Computed values

rhombohedral RuCrCa2O6 [R-3, rhombohedral], double counting: following, kelvin: 600; PBEsol+DMFT at 600 K; magnetic ions' share of the states at the poorer edge of the gap by DMFT, taken as 0 if there is no gap or a wide band sets it: 41 %
CsFe2As2 [I4/mmm], double counting: following, kelvin: 600; PBEsol+DMFT at 600 K; magnetic ions' share of the states at the poorer edge of the gap by DMFT, taken as 0 if there is no gap or a wide band sets it: 0.0 %
V2LiO4 spinel, double counting: following, kelvin: 600; PBEsol+DMFT at 600 K; magnetic ions' share of the states at the poorer edge of the gap by DMFT, taken as 0 if there is no gap or a wide band sets it: 0.0 %
cochromite (cobalt(II) chromite); PBEsol+DMFT at 600 K; magnetic ions' share of the states at the poorer edge of the gap by DMFT, taken as 0 if there is no gap or a wide band sets it: 38 %; mean lasting moment of the Co atoms by DMFT: 2.9 μB